DFT results

crystal	symmetry	theory	small-sphere absorption in water over the 400–700 nm range [μm²/μm³]	small-sphere absorption in water over the 700–1350 nm range [μm²/μm³]
monoclinic AgIrBr₆ (silver iridium bromide)	C2/m	r2SCAN+rVV10	8.5	18
V4Ru5Ge	P4/mmm	DFT-r2SCAN	7.2	3.9